Computed values

r²SCAN gives Mg2PdO4 in #1 a magnetic moment of 0.00 μB per atom.